Q: What does DD-PBE0 on HSE06 geometries give for a Zr substitutional on Hf neighboring a F substitutional on O in baddeleyite-type hafnium(IV) oxide (charge 0, spin 1/2, on the O site with 3 Hf at a mean 2.08 Å, about C1 symmetry, nucleus: Hf with 7 O at 2.06 to 2.24 Å, 3.36 Å from the atom with the most spin) (remark: hardly checked against measurements for such a metal; the isotropic part lacks core polarization)?
A: The ¹⁷⁷Hf Fermi contact hyperfine interaction is -8.33 MHz and the ¹⁷⁷Hf anisotropic hyperfine parameter b (A∥ = a + 2b) is 2.14 MHz.

Task: estimate the DD-PBE0 on HSE06 geometries result for a B substitutional on Si neighboring an Al substitutional on Si in hafnon (hafnium(IV) silicate) (charge -1, spin 1/2, about Cs symmetry, nucleus: Hf with 8 O at 2.08 to 2.36 Å, 2.36 Å from the atom with the most spin) (remark: the isotropic part lacks core polarization).
Answer: ¹⁷⁷Hf Fermi contact hyperfine interaction -10.6 MHz and ¹⁷⁷Hf anisotropic hyperfine parameter b (A∥ = a + 2b) -0.52 MHz